Computed values

Task: estimate the HSE06 result for Sc6AlInN8 (space group Pmm2, No. 25) (remark: doubtful: it includes the strain energy of another functional's geometry).
Answer: energy of mixing from Sc3InN4 and Sc3AlN4 in the Pmmm structure -1.828 meV/atom